Computed values

At the hybrid DFT (HSE06) level, an Ag dopant on a Zn site complexed with a Zn-site vacancy in wurtzite OZn (charge -2, spin 1/2, about Cs symmetry, nucleus: O with 3 Zn at 1.89 Å, 3.33 Å from the atom with the most spin, mean of 2 alike) shows a ¹⁷O A-tensor eigenvalue of smallest magnitude of -2.39 MHz, a ¹⁷O A-tensor eigenvalue of intermediate magnitude of -2.46 MHz, a principal component of A(¹⁷O) with the largest absolute value of -7.20 MHz and a core contribution to the ¹⁷O Fermi contact term of 1.16 MHz.
At the hybrid DFT (HSE06) level, a C dopant on an O site complexed with a Ga dopant on an Al site in alpha-Al<sub>2</sub>O<sub>3</sub> in R-3c, rhombohedral (charge +3, spin 1/2, about C1 symmetry, nucleus: O with 1 C at 1.40 Å and 3 Al at 1.90 to 2.21 Å, 1.4 Å from the atom with the most spin) shows a ¹⁷O A-tensor eigenvalue of smallest magnitude of 5.32 MHz, a ¹⁷O A-tensor eigenvalue of intermediate magnitude of 6.76 MHz, a principal component of A(¹⁷O) with the largest absolute value of -40.4 MHz and a core contribution to the ¹⁷O Fermi contact term of 10.9 MHz.
At the hybrid DFT (HSE06) level, an Os dopant on a Ga site in β-Ga<sub>2</sub>O<sub>3</sub> in C2/m, monoclinic (charge +1, spin 1, on the Ga site with 6 O at a mean 2.00 Å, about Cs symmetry, nucleus: O with 2 Ga at 1.88 Å and 1 Os at 1.96 Å, 1.96 Å from the atom with the most spin) shows a ¹⁷O A-tensor eigenvalue of smallest magnitude of -1.18 MHz, a ¹⁷O A-tensor eigenvalue of intermediate magnitude of 6.96 MHz, a principal component of A(¹⁷O) with the largest absolute value of -15.9 MHz and a core contribution to the ¹⁷O Fermi contact term of 7.32 MHz.
At the hybrid DFT (HSE06) level, B on Mg's site next to a vacancy of O in MgO in Fm-3m (charge 0, spin 1/2, about Cs symmetry, nucleus: O with 5 Mg at 1.98 to 2.06 Å, 2.75 Å from the atom with the most spin) shows a ¹⁷O A-tensor eigenvalue of smallest magnitude of -13.3 MHz, a ¹⁷O A-tensor eigenvalue of intermediate magnitude of -13.3 MHz, a principal component of A(¹⁷O) with the largest absolute value of -20.4 MHz and a core contribution to the ¹⁷O Fermi contact term of 1.52 MHz.
According to hybrid DFT (HSE06), a S dopant on an O site complexed with a Sc dopant on a Hf site in baddeleyite-type HfO<sub>2</sub> (charge 0, spin 1/2, on the O site with 3 Hf at a mean 2.08 Å, about C1 symmetry, nucleus: O with 2 Hf at 2.04 to 2.07 Å and 1 Sc at 2.25 Å, 2.35 Å from the atom with the most spin) (remark: this charge is never the stable one) has a ¹⁷O A-tensor eigenvalue of smallest magnitude of -11.0 MHz, a ¹⁷O A-tensor eigenvalue of intermediate magnitude of -12.0 MHz, a principal component of A(¹⁷O) with the largest absolute value of -150 MHz and a core contribution to the ¹⁷O Fermi contact term of 39.7 MHz.
According to hybrid DFT (HSE06), Co on Y's site in cubic Y2O3 in Ia-3 (charge +2, spin 3, on the Y site with 6 O at a mean 2.28 Å, about C1 symmetry, nucleus: O with 1 Co at 1.83 Å and 3 Y at 2.40 to 2.46 Å, 1.83 Å from the atom with the most spin) (remark: a lower, rearranged state exists) has a ¹⁷O A-tensor eigenvalue of smallest magnitude of -8.63 MHz, a ¹⁷O A-tensor eigenvalue of intermediate magnitude of -9.61 MHz, a principal component of A(¹⁷O) with the largest absolute value of -18.7 MHz and a core contribution to the ¹⁷O Fermi contact term of 8.80 MHz.
According to hybrid DFT (HSE06), a W dopant on a Ga site in GaInO<sub>4</sub>Zn in P2/m, monoclinic (Ga and Zn ordered in rows, charge +2, spin 1/2, about Cs symmetry, nucleus: O with 1 W at 1.93 Å and 3 In at 2.29 to 2.32 Å, 1.93 Å from the atom with the most spin) (remark: sensitive to the k-mesh) has a ¹⁷O A-tensor eigenvalue of smallest magnitude of 6.48 MHz, a ¹⁷O A-tensor eigenvalue of intermediate magnitude of 8.22 MHz, a principal component of A(¹⁷O) with the largest absolute value of -20.7 MHz and a core contribution to the ¹⁷O Fermi contact term of 5.15 MHz.
According to hybrid DFT (HSE06), an Al dopant on a Si site complexed with a F dopant on an O site in zircon-type HfO<sub>4</sub>Si (charge -1, spin 1/2, about Cs symmetry, nucleus: O with 1 Si at 1.60 Å and 2 Hf at 2.14 to 2.18 Å, 2.14 Å from the atom with the most spin) (remark: this charge is never the stable one) has a ¹⁷O A-tensor eigenvalue of smallest magnitude of 4.19 MHz, a ¹⁷O A-tensor eigenvalue of intermediate magnitude of 10.5 MHz, a principal component of A(¹⁷O) with the largest absolute value of 10.9 MHz and a core contribution to the ¹⁷O Fermi contact term of 0.53 MHz.
According to hybrid DFT (HSE06), Ga on In's site next to N on O's site in bixbyite In2O3 in Ia-3 (charge +3, spin 1, on the In site with 6 O at a mean 2.19 Å, about C1 symmetry, nucleus: O with 1 N at 1.25 Å and 2 In at 2.44 to 2.48 Å, 1.25 Å from the atom with the most spin) (remark: the ground state is unsure) has a ¹⁷O A-tensor eigenvalue of smallest magnitude of 28.2 MHz, a ¹⁷O A-tensor eigenvalue of intermediate magnitude of -42.1 MHz, a principal component of A(¹⁷O) with the largest absolute value of -70.6 MHz and a core contribution to the ¹⁷O Fermi contact term of 45.9 MHz.
According to hybrid DFT (HSE06), a Si dopant on a Hf site complexed with a Si dopant on a Hf site in ordered Hf<sub>0.5</sub>Zr<sub>0.5</sub>O<sub>2</sub> in Pc, monoclinic (polar orthorhombic phase, Hf and Zr in alternate (001) planes, charge +1, spin 1/2, about C1 symmetry, nucleus: O with 1 Si at 1.65 Å and 2 Zr at 2.18 to 2.34 Å, 2.56 Å from the atom with the most spin) (remark: a lower, rearranged state exists) has a ¹⁷O A-tensor eigenvalue of smallest magnitude of -5.46 MHz, a ¹⁷O A-tensor eigenvalue of intermediate magnitude of -5.74 MHz, a principal component of A(¹⁷O) with the largest absolute value of -33.5 MHz and a core contribution to the ¹⁷O Fermi contact term of 7.48 MHz.
According to hybrid DFT (HSE06), a B dopant on a Si site complexed with a Hf dopant on a Si site in quartz (O<sub>2</sub>Si) in P3<sub>2</sub>21, trigonal (charge 0, spin 1/2, about C1 symmetry, nucleus: O with 1 B at 1.49 Å and 1 Si at 1.65 Å, 2.09 Å from the atom with the most spin) has a ¹⁷O A-tensor eigenvalue of smallest magnitude of 32.0 MHz, a ¹⁷O A-tensor eigenvalue of intermediate magnitude of 32.4 MHz, a principal component of A(¹⁷O) with the largest absolute value of -174 MHz and a core contribution to the ¹⁷O Fermi contact term of 57.9 MHz.
According to hybrid DFT (HSE06), a Mg dopant on a Zr site complexed with H at an interstitial site in baddeleyite (O<sub>2</sub>Zr) (charge 0, spin 1/2, about C1 symmetry, nucleus: O with 2 Zr at 2.08 to 2.12 Å and 1 O at 2.35 Å, with the most spin) (remark: this charge is never the stable one) has a ¹⁷O A-tensor eigenvalue of smallest magnitude of 65.2 MHz, a ¹⁷O A-tensor eigenvalue of intermediate magnitude of 67.0 MHz, a principal component of A(¹⁷O) with the largest absolute value of -265 MHz and a core contribution to the ¹⁷O Fermi contact term of 95.1 MHz.
According to hybrid DFT (HSE06), a P dopant on a Si site complexed with an Y dopant on a Zr site in zircon-type O<sub>4</sub>SiZr (charge +1, spin 1/2, about Cs symmetry, nucleus: O with 1 Si at 1.59 Å, 1 Zr at 2.14 Å and 1 Y at 2.35 Å, 2.52 Å from the atom with the most spin) has a ¹⁷O A-tensor eigenvalue of smallest magnitude of 3.69 MHz, a ¹⁷O A-tensor eigenvalue of intermediate magnitude of 4.24 MHz, a principal component of A(¹⁷O) with the largest absolute value of -11.3 MHz and a core contribution to the ¹⁷O Fermi contact term of 4.22 MHz.
According to hybrid DFT (HSE06), a Si dopant on a La site in hexagonal La<sub>2</sub>O<sub>3</sub> in P-3m1, trigonal (charge 0, spin 1/2, about Cs symmetry, nucleus: O with 4 La at 2.33 to 2.44 Å, 2.44 Å from the atom with the most spin, mean of 2 alike) (remark: this charge is never the stable one; probably depends on the cell's size) has a ¹⁷O A-tensor eigenvalue of smallest magnitude of 1.58 MHz, a ¹⁷O A-tensor eigenvalue of intermediate magnitude of 1.81 MHz, a principal component of A(¹⁷O) with the largest absolute value of -11.0 MHz and a core contribution to the ¹⁷O Fermi contact term of 2.98 MHz.
According to hybrid DFT (HSE06), Rh on Ti's site in rutile TiO2 in P42/mnm (charge +1, spin 1, about Cs symmetry, nucleus: O with 3 Ti at 1.93 to 1.98 Å, 3.53 Å from the atom with the most spin, mean of 2 alike) has a ¹⁷O A-tensor eigenvalue of smallest magnitude of -0.27 MHz, a ¹⁷O A-tensor eigenvalue of intermediate magnitude of -1.18 MHz, a principal component of A(¹⁷O) with the largest absolute value of -2.72 MHz and a core contribution to the ¹⁷O Fermi contact term of 0.81 MHz.
According to hybrid DFT (HSE06), a F dopant on an O site complexed with an Y dopant on a Ge site in α-quartz GeO<sub>2</sub> (charge -1, spin 1/2, about C1 symmetry, nucleus: O with 2 Ge at 1.74 to 1.77 Å, 1.77 Å from the atom with the most spin) (remark: this charge is never the stable one) has a ¹⁷O A-tensor eigenvalue of smallest magnitude of -21.6 MHz, a ¹⁷O A-tensor eigenvalue of intermediate magnitude of -22.5 MHz, a principal component of A(¹⁷O) with the largest absolute value of -55.1 MHz and a core contribution to the ¹⁷O Fermi contact term of 8.45 MHz.